Computed values

DFT-r2SCAN run on rhombohedral C3 Hf2 V2 (R-3m, No. 166) finished: Wulff-averaged surface energy = 1.95 J/m2, relative area of the most exposed facet family in the Wulff construction = 68 %, flatness of the equilibrium crystal shape = 1, elongation of the equilibrium crystal shape = 1.05, Wulff crystal sphericity = 0.89, formation energy of a 5-nanometer particle = -0.532 eV/atom
DFT-r2SCAN run on (010) orthorhombic Co1 Zr3 surface (Cmcm, No. 63) finished: surface energy γ = 1.49 J/m2
DFT-r2SCAN run on tetragonal Ir4 Sc5 Si10 (P4/mbm, No. 127) finished: formation energy from the elements = -0.90 eV/atom
DFT-HSE06 run on orthorhombic Na2 S2 Zn1 (Ibam, No. 72) finished: calculated smallest direct band-gap energy Eg,dir = 3.66 eV
r2SCAN+rVV10 run on Ra2WO5 (Pnma) finished: density ρ = 9.27 g/cm3, formation energy ΔEcp relative to the most competing phases = -32 meV/atom, cohesive energy per atom = 6.18 eV/atom
DFT-r2SCAN run on Sc5Ge2Te2 (Cmce) (remark: the magnetic order is undecided) finished: net magnetic moment μ = 0.23 μB per atom
DFT-r2SCAN run on orthorhombic Ca1 O4 Rh2 (Pnma, No. 62) finished: formation energy from the elements = -1.66 eV/atom
DFT-r2SCAN run on cubic Br3 Li13 N10 P4 (Fm-3m, No. 225) finished: conduction-band effective mass = 0.77 m0
the study of a defect in DD-RSH-CAM (with r2SCAN's lattice and size correction) run on orthorhombic Al2 O4 Sn1 (Ama2, No. 40), interstitial F atom finished: donor ionisation energy EC − ED calculated with DD-RSH-CAM = 3.38 eV, acceptor charge transition level (CTL) of the defect above EV in DD-RSH-CAM = 2.46 eV, DD-RSH-CAM energy separation between the deepest defect level and the nearer of the VBM and CBM = 2.46 eV
G₀W₀@r2SCAN (with r2SCAN's spin-orbit coupling added) run on orthorhombic Bi2 O2 S1 (Pnnm, No. 58) finished: calculated direct QP gap minus fundamental QP gap (G_0W_0, SOC included) = 0.39 eV
DFT-r2SCAN run on orthorhombic B1 Mo1 Nb1 (Cmcm, No. 63) finished: elongation of the equilibrium crystal shape = 1, flatness of the equilibrium crystal shape = 1, relative area of the most exposed facet family in the Wulff construction = 30 %, Wulff-averaged surface energy = 3.202 J/m2, formation energy of a 5-nanometer particle = -0.235 eV/atom, Wulff crystal sphericity = 0.96
DFT-r2SCAN run on tetragonal Ge1 Zr3 (I-4, No. 82) finished: formation energy from the elements = -0.58 eV/atom
DFT-PBEsol run on (10-14) rhombohedral N2 Ti3 surface (R-3c, No. 167) finished: surface energy γ = 2.63 J/m2
a search for surface states (r2SCAN+rVV10) run on orthorhombic Ag2 Ge1 S4 Sr1 (I222, No. 23) finished: calculated extent of unoccupied surface states into the band gap = 0.00 eV, calculated in-gap extent of occupied surface states above the bulk VBM = 0.00 eV, calculated combined extension of occupied and unoccupied surface states into the gap = 0.00 eV
r2SCAN+rVV10 run on (0001) 2H-SnS2 surface (P-3m1, No. 164) finished: ionization potential = 7.08 eV [experiment: SnS2 (P-3m1): ionisation energy = 6.44 eV (single crystal, 300 K, slight surface contamination, possible band bending, XPS)]
DFT-r2SCAN run on Ca2Au15Sn2 (R-3m) finished: formation energy from the elements = -0.28 eV/atom
DFT-r2SCAN run on orthorhombic Fe2 Hf3 Si3 (Cmcm, No. 63) finished: formation energy from the elements = -0.70 eV/atom
r2SCAN+rVV10 run on (110) tetragonal Cu2 Rh1 Ti1 surface (I4/mmm, No. 139) finished: surface energy γ = 2.50 J/m2
DFT-r2SCAN run on Ag3PS4 (Pmn21) finished: clamped-ion permittivity ε∞ computed with the r2SCAN functional = 6.62
HSE06+D3 run on hexagonal LiBeSb finished: net magnetic moment μ = 0.00 μB per atom
r2SCAN+rVV10 run on LaPd3Se4 (Pm-3n) finished: net magnetic moment μ = 0.00 μB per atom
DFT-r2SCAN run on Sr2Ta2O7 (Cmcm), (010) surface finished: ionization potential = 6.74 eV
DFT-r2SCAN run on Pt7Ge (Fm-3m) finished: cell volume per atom = 15.3 A^3/atom
a hydrogen-like model (on r2SCAN's band mass) run on Ca3SiO (Pnma), interstitial P (remark: a hydrogen-like estimate) finished: acceptor charge transition level referenced to the VBM = 0.00 eV, energy separation between the deepest defect level and the nearest band edge = 0.00 eV
DFT-r2SCAN run on cubic In2 Ni21 P6 (Fm-3m, No. 225) finished: density ρ = 8.23 g/cm3, formation energy ΔEcp relative to the most competing phases = -15 meV/atom, cohesive energy per atom = 4.65 eV/atom, electronic DOS g(EF) = 0.39 per eV per atom
DFT-r2SCAN run on Sr2CdWO6 (P21/c) finished: density ρ = 6.90 g/cm3, formation energy ΔEcp relative to the most competing phases = -6 meV/atom, cohesive energy per atom = 5.60 eV/atom
DFT-r2SCAN run on BaTi5O11 (P21/c) finished: formation energy from the elements = -3.37 eV/atom
RPBE run on (110) chalcopyrite MgSiAs2 surface (remark: on (110), N next to Si, H to As) finished: RPBE energy barrier for dissociative chemisorption of NH3(g) = 0.21 eV, dissociation barrier of adsorbed NH3 (RPBE) = 1.16 eV, RPBE transition-state energy for NH3 dissociation = 0.209 eV, E_ads(dissociated NH3, adjacent fragments, RPBE) = -0.74 eV
r2SCAN+rVV10 run on (011) double perovskite Ca2MgTeO6 surface finished: ionization potential = 5.11 eV
DFT-r2SCAN run on orthorhombic Dy1 Mn1 Os1 (Cmcm, No. 63) finished: formation energy from the elements = -0.32 eV/atom
DFT-r2SCAN run on Pb2Pa2O7 (P1) finished: formation energy from the elements = -2.89 eV/atom
DFT-r2SCAN run on triclinic Ag16 Cd8 O32 Pd1 Si7 (P1, No. 1) finished: cell volume per atom = 13.4 A^3/atom